Computed values

With r2SCAN, we obtain for an In atom (bonded to 5 O; 2.27 Å from the defect) at an O vacancy (charge +2; the missing O was bonded to 1 In, 1 Ga and 1 Zn; nearest metals Ga at 2.2 Å, In at 2.3 Å, Zn at 2.3 Å, Zn at 2.7 Å and Zn at 3.2 Å) in a-InGaZnO4 (cooling rate 3 K/ps) (remark: not checked against measurements; a learned potential made the glass; without the cell's charged background, about 0.2 eV higher per unit of positive charge; with the core hole its sign may differ) an initial-state In 1s binding energy relative to the average for indium in the defect-free film of 0.38 eV and an In 1s binding energy shift without final-state effects, relative to the same atom in the absence of the defect of 0.22 eV.